We ran r2SCAN on Ag on Ni's site in NiSi2 (Fm-3m) (remark: not checked against measurements) and found that its Ag impurity formation energy, referenced to bulk Ag and bulk Ni is 3.97 eV.